Calculated properties

When the dissociation of adsorbed CH3CH(CH)NC(CH3)NCH(CH3)CH3 into adsorbed CH3CH(CH)NC(CH3)NCH(CH2)CH3 and H on Co(0001) is calculated with RPBE//rev-vdW-DF2 (remark: not checked against measurements), the ΔE of reaction with adsorbates at infinite separation is 0.39 eV. We ran r²SCAN on the (N_i + O_i) complex in 4H-CSi (4H polytype, charge -1, Cs symmetry, local vibrational mode: the highest of 5, mainly a stretch of C-N) and found that its isotopic shift in harmonic frequency on replacing the defect's ¹⁴N with ¹⁵N is -26.3 cm^-1 and its change in harmonic vibrational frequency when carbon-13 replaces one carbon-12 atom 1.42 Å from the defect's nitrogen is -15.1 cm^-1. We ran harmonic transition-state theory on r2SCAN+rVV10//rev-vdW-DF2 on Al(CH3)3F* → Al(CH3)2F* + CH3* on Mo(111) (remark: the same calculation in rev-vdW-DF2 missed its lab check on barriers; no saddle, as the path falls straight to the products) and found that its log10 of the forward rate constant in s⁻¹ at 200 °C is 12.0, its log10 of the forward rate constant in s⁻¹ at 300 °C is 12.1, its log10 of the forward rate constant in s⁻¹ at 400 °C is 12.2 and its log10 of the reverse reaction rate per site in s⁻¹ at unit coverages and 300 °C is -4.3. We ran LAK on r2SCAN geometries on an O atom (bonded to 2 In, 1 Ga and 1 Zn at 1.87 to 2.34 Å) in a-InGaZnO4 (cooling rate 3 K/ps) (pristine structure from quench run 8) (remark: such values missed their lab check; a learned potential made the glass) and found that its ¹⁷O quadrupolar coupling constant C_Q is 2.18 MHz. We ran optB88-vdW//rev-vdW-DF2 on H abstraction from adsorbed 1,3-CHD by the W(110) surface to form cyclo[CH2CHCHCHCHCH]* and H* (chd: 1,3-cyclohexadiene) (remark: not checked against measurements) and found that its ΔE of reaction with adsorbates at infinite separation is -0.53 eV. We ran transition-state theory on rev-vdW-DF2//r2SCAN+rVV10 on the reaction [C4H9O3P]H* + Ru(EtCp)2 → [C4H9O3P]Ru(EtCp)* + EtCpH (Ru(EtCp)2 = bis(ethylcyclopentadienyl)ruthenium) at a full inhibitor layer of butylphosphonic acid (bound by BuPO3H2 + H* → PC4H10O3* + H2; 5.1 per nm²), less one molecule per cell, on Si(100)-(2×1):H with one H per dimer atom (surface cell area 1.18 nm², p = 10 Pa) (remark: not checked against measurements; a higher saddle may lie on the way; with estimated vibrations) and found that its log10 of the site-normalised net rate (s⁻¹) at 150 °C, parallel reactions not considered is -44.9, its log10 of the site-normalised net rate (s⁻¹) at 250 °C, parallel reactions not considered is -37.0 and its log10 of the site-normalised net rate (s⁻¹) at 350 °C, parallel reactions not considered is -31.6. We ran ωB97M-V on the gas-phase reaction CH3F → CHF + H2 and found that its size of the transition state's single imaginary frequency is 586 cm^-1, its shortest C-H distance in the transition state (breaking bond) is 1.569 Å, its longest C-H distance in the transition state (breaking bond) is 1.884 Å and its forming H–H bond length in the transition state is 0.79 Å. When a slab model of the monoclinic Hf0.5Zr0.5O2 (001) surface (P21/c, free-standing, 7 cation layers) (alternating Hf/Zr atomic layers, clean surfaces) is calculated with r2SCAN+rVV10 (remark: the same calculation in HSE06 missed its lab check; the k-mesh can miss a band edge), the bulk-referenced IP of the surface with the higher vacuum energy is 7.73 eV and the E_vac − E_VBM(bulk) on the side with the lower vacuum level is 7.61 eV. When CsCl-type LuPd is calculated with r2SCAN+SOC (remark: not checked against measurements), the resistivity–mean free path product, constant-λ approximation is 8.50 ×10⁻¹⁶ Ω m². We ran LC-ωPBE-D3(BJ)/SMD//B3LYP-D4 with no outer waters and a literature proton hydration energy on the formation of [OsO4(OH)2]²⁻ and H⁺ from [OsO4(OH)]⁻ and H2O in water (remark: the same calculation in ωB97M-V/SMD missed its lab check; the method's mean absolute error on like measurements is 4.1 log units) and found that its acidity constant pK_a at 25 °C is 25.6. We ran harmonic transition-state theory on RPBE//rev-vdW-DF2 on the reaction SiH4* → SiH3* + H* on Ni/Si-terminated NiSi(010) (axes b < a < c) (remark: a pose with a barely broken bond is lower) and found that its log10 of the reverse reaction rate per site in s⁻¹ at unit coverages and 300 °C is 7.3. We ran harmonic transition-state theory on optB88-vdW//rev-vdW-DF2 on the reaction RuO4* → RuO3* + O* on Al-terminated RuAl(100) precovered with 2.8 CH3 per nm² (slab cell with a surface area of 1.07 nm²) (remark: the same calculation in rev-vdW-DF2 missed its lab check on clean surfaces' barriers; the surface itself rearranges; the barrier may be too high, as the path starts above the reactants' lowest state; may be too fast, as any rise to the separated fragments isn't counted) and found that its log10 of the forward rate constant in s⁻¹ at 200 °C is 2.5, its log10 of the forward rate constant in s⁻¹ at 300 °C is 4.4 and its log10 of the forward rate constant in s⁻¹ at 400 °C is 5.8.